formula	space group	system	theory	remark	result
intermediate in the aqueous cleavage of the Si-H bond of Si(GeH3)2F-H (a cluster model of SiGe) by HF	-	3 further explicit waters, etchant at 1 mol/L, associative path; at this point: adduct	B3LYP-D4/C-PCM	-	Si-H distance (bond to the leaving group) 1.484 Å
gas-phase HCl activation by RhH(CO)3 through oxidative addition to yield RhH2Cl(CO)3	-	-	PBE0-D3(BJ)//ωB97X-D3(BJ)	the same calculation in ωB97M-V missed its lab check on transition metals' reaction enthalpies	reaction enthalpy at 298 K -26.0 kJ/mol
a single Ag adatom on bare TiN(100)	-	unreacted with the surface	DFT-PBEsol	the same calculation in r2SCAN+rVV10 missed its lab check	binding energy against the free atom (positive if bound) 1.46 eV
(0001)-oriented crystalline SiO2 (α-quartz) with 9.7 geminal surface hydroxyls per nm²	-	C atom (in C12H33N4Zr; bonded to 3 H and C; C-C 1.52 Å; one of 3 alike) of reacted Zr(NEtMe)4 (turned into C12H33N4Zr (with H from the slab, on O)), surface coverage 0.70 nm⁻²	r2SCAN+rVV10	other products may be lower	bond length C-H 1.09 Å; height above the adsorbate-free surface's top heavy atom 3.2 Å
the reaction cyclo[CH2CHCHCHCHCH]* → C6H6* + H* on Ir(211)	-	-	r2SCAN+rVV10//rev-vdW-DF2	not checked against measurements	reaction energy (each species adsorbed separately) -0.59 eV
2H-MoS2	P63/mmc	Si on Mo's site	DFT-HSE06	-	highest stable charge 0.00 e; lowest stable charge -2 e
romarchite (stannous oxide)	-	O monovacancy paired with an O monovacancy, charge +2, atom: O with 4 Sn at 2.15 to 2.43 Å, 2.4 Å from the defect	HSE06 ΔSCF on r2SCAN geometries	such values missed their lab check	core-level O 1s binding-energy shift (relative to the perfect crystal) 0.26 eV
wurtzite-structure Al0.67Sc0.33N with 8.33% of its cation sites occupied by La	-	(0001) thin film under +2% biaxial strain, one quasirandom Al28Sc16La4N48 supercell, monodomain state	DFT-PBEsol	the same calculation in r2SCAN+rVV10 missed its lab check	piezoelectric constant d33,f of a clamped film (along its normal) 19.77 pm/V
2H-aluminium nitride	-	Hg at the Al position, charge -1, atom: Al with 4 N at 1.83 to 1.91 Å, 3.1 Å from the defect	PBEsol ΔSCF on r2SCAN geometries	such values missed their lab check, which had only other elements	core-level Al 2p binding-energy shift (relative to the perfect crystal) -0.64 eV
amorphous In-Ga-Zn oxide (In:Ga:Zn = 4:1:1)	-	In atom (bonded to 5 O; 3.92 Å from the defect) at an O vacancy holding two H (charge 0; as two H on metals; the missing O was bonded to 3 In and 1 Ga; nearest metals In at 2.2 Å, In at 2.2 Å, In at 2.2 Å, Ga at 2.3 Å and In at 3.1 Å)	HSE06 on r2SCAN geometries	such values missed their lab check, which had only other elements; a learned potential made the glass	quadrupole coupling C_Q of ¹¹⁵In -82 MHz
zinc-blende SiGe	F-43m	interstitial Fe, an ordered alloy, charge 0, spin 1, about Td symmetry, nucleus: Si with 4 Ge at 2.40 Å, 6.05 Å from the atom with the most spin, mean of 12 alike	DD-PBE0 on HSE06 geometries	the isotropic part lacks core polarization	isotropic ²⁹Si hyperfine coupling a 0.62 MHz; axial ²⁹Si hyperfine coupling b (A∥ = a + 2b) 0.00 MHz
non-polar orthorhombic (Pbcn) Hf0.75Zr0.25O2 with uncompensated vacancies on 3.12% of the O sites	-	stress-free, one quasi-random Hf24Zr8O62 cell	DFT-PBEsol	not checked against measurements	energy relative to the polar Pca21 phase 103.1 meV per formula unit